According to r2SCAN meta-GGA, Y$_2$WMnSi$_2$C (space group Cm, No. 8) has a DOS(E$_F$) of 0.43 per eV per atom. According to r2SCAN meta-GGA, La$_5$Si$_4$ (space group P4$_1$2$_1$2, No. 92) has a DOS(E$_F$) of 0.71 per eV per atom. At the r2SCAN meta-GGA level, Zr4AuGeC2 (space group P-6m2) shows a DOS(E$_F$) of 0.46 per eV per atom. At the r2SCAN meta-GGA level, Ca$_8$MgPd$_2$ (space group C2/m, No. 12) shows a DOS(E$_F$) of 0.83 per eV per atom. According to r2SCAN meta-GGA, Sc$_3$IrGa$_2$AlGe$_2$ (space group Amm2, No. 38) has a DOS(E$_F$) of 0.26 per eV per atom. At the r2SCAN meta-GGA level, TaMn$_2$Co$_3$ (space group Cmmm, No. 65) shows a DOS(E$_F$) of 0.32 per eV per atom. At the r2SCAN meta-GGA level, MnPt9Zn2 (space group P4/mmm) shows a DOS(E$_F$) of 0.77 per eV per atom. At the r2SCAN meta-GGA level, Sc$_2$Ni$_2$Zn$_3$ (space group C2/m, No. 12) shows a DOS(E$_F$) of 0.52 per eV per atom. At the r2SCAN meta-GGA level, CaZrFe$_4$Si$_4$ (space group P4/mmm, No. 123) shows a DOS(E$_F$) of 0.44 per eV per atom. According to r²SCAN+rVV10, K$_3$Pu$_2$ZrS$_6$ (space group C2/m, No. 12) has a DOS(E$_F$) of 0.39 per eV per atom. At the r2SCAN meta-GGA level, LaCu$_2$ (space group P6/mmm, No. 191) shows a DOS(E$_F$) of 0.58 per eV per atom. At the r2SCAN meta-GGA level, MnPd$_5$Sb (space group P4/mmm, No. 123) shows a DOS(E$_F$) of 0.26 per eV per atom. According to r2SCAN meta-GGA, MgMnRh$_2$C (space group P4/mmm, No. 123) has a DOS(E$_F$) of 0.44 per eV per atom. According to r2SCAN meta-GGA, MgIrCuSn (space group F-43m, No. 216) has a DOS(E$_F$) of 0.38 per eV per atom. At the r²SCAN+rVV10 level, NbV$_2$MoTe$_8$ (space group Pmm2, No. 25) shows a DOS(E$_F$) of 0.29 per eV per atom. According to r²SCAN+U, Ca2NiAtO6 (space group P21/c) has a DOS(E$_F$) of 0.051 per eV per atom.